First-principles data

When ScRuZn5 [P4/mmm] is calculated with HSE06, the computed VBM–CBM gap is 0.00 eV. We ran LDA on CdAsI [P21/m] (+3% (001) biaxial strain) and found that its computed VBM–CBM gap is 0.00 eV. When NO2 (nitrogen(IV) oxide) [P-1] (external pressure of 1.5 GPa) is calculated with HSE06+D3, the computed VBM–CBM gap is 4.11 eV. When TiTa2C [Cmmm] (fixed ZrTa2C cell) is calculated with PBEsol, the computed VBM–CBM gap is 0.00 eV. We ran HISS on CaIn2Sb [P4/mmm] and found that its computed VBM–CBM gap is 0.00 eV. We ran HSEsol on TaTi2S2Se4 [Cm] ((001) biaxial strain, ε∥ = -1.5%, ε⊥ = 0) and found that its computed VBM–CBM gap is 0.00 eV. When Na4Cd4P2BiSb [Pm] (+2.25% shear strain between [100] and [010]) is calculated with PBEsol, the computed VBM–CBM gap is 0.00 eV. When FePd3Au [Cmcm] (fixed FePd3Cu cell) is calculated with r²SCAN, the computed VBM–CBM gap is 0.00 eV. When PdInSn4 [P4/mmm] is calculated with r²SCAN+SOC, the computed VBM–CBM gap is 0.00 eV. We ran mBEEF on SrGe2P2 [R-3m] (-1.5% uniaxial strain parallel to [0001]) (remark: doubtful: so small a gap may close between the k-points) and found that its computed VBM–CBM gap is 0.10 eV. When Pt4CuAl5 [P4/mmm] is calculated with rev-vdW-DF2, the computed VBM–CBM gap is 0.00 eV. We ran HSE06+D3 on LaClAt2 [R3m] (+3% biaxial strain in the (0001) plane) and found that its computed VBM–CBM gap is 2.77 eV. We ran HSE06+D3(BJ) on MnFeSe2 [P-4m2] (+3% uniaxial strain parallel to [001]) and found that its computed VBM–CBM gap is 0.00 eV. We ran PBEsol on V3Mo3Ge2 [Pmm2] (fixed V3Cr3Ge2 cell) and found that its computed VBM–CBM gap is 0.00 eV. We ran HSE06 on YOs2Ge2 [I4/mmm] and found that its computed VBM–CBM gap is 0.00 eV. We ran HSE06 on Mn2B3 [Cmcm] ((001)-layered antiferromagnetic order) and found that its computed VBM–CBM gap is 0.00 eV. When In7P4As3 [R3m] (R3m order with 43% unlike pairs) is calculated with GW (G0W0 from r²SCAN), the computed VBM–CBM gap is 0.76 eV. We ran DSH on Sc2Si4O11 [P-1] (-0.8% uniaxial strain parallel to [100]) and found that its computed VBM–CBM gap is 8.41 eV. We ran PBEsol on W3VS6Se2 [P3m1] and found that its computed VBM–CBM gap is 0.00 eV. When MoPt12 [Im-3] is calculated with LDA (VWN), the computed VBM–CBM gap is 0.00 eV. We ran LDA (VWN) on CoCuAl [I4mm] and found that its computed VBM–CBM gap is 0.00 eV. We ran LDA on HfTiZr2Ni2Si6 [Cm] and found that its computed VBM–CBM gap is 0.00 eV. When Na2NbVS4 [P-6m2] is calculated with PBEsol+DMFT, the computed VBM–CBM gap is 0.24 eV. We ran DD-RSH-CAM on C4O2Se4 [P21/c] ((010) biaxial strain, ε∥ = +1.5%, ε⊥ = 0) and found that its computed VBM–CBM gap is 4.75 eV. When Nb3Pt4 [I4/mmm] is calculated with SG4, the computed VBM–CBM gap is 0.00 eV. When CuBiO2 [P63/mmc] is calculated with TASK, the computed VBM–CBM gap is 1.10 eV. We ran HSE06 on BaSr2Bi2O6 [I4/mmm] and found that its computed VBM–CBM gap is 1.22 eV. We ran LDA on Hf2NbSe2Te4 [P3m1] (+3% biaxial strain in the (0001) plane) and found that its computed VBM–CBM gap is 0.00 eV. We ran HSEsol on CoAu2In2 [P3m1] and found that its computed VBM–CBM gap is 0.00 eV. When VRuCoNi [Pmmm] (on the lattice of VRuCoPt) is calculated with AM05, the computed VBM–CBM gap is 0.00 eV. We ran TM on orthorhombic zinc germanium dinitride [Pna21] (+1.5% uniaxial strain parallel to [100]) and found that its computed VBM–CBM gap is 1.84 eV. Experiment gives unstrained ZnGeN2 (Pna21) a band gap of 3.3 eV (approximate value). We ran r²SCAN+rVV10 on Hf3S5Te [P3m1] and found that its computed VBM–CBM gap is 0.00 eV.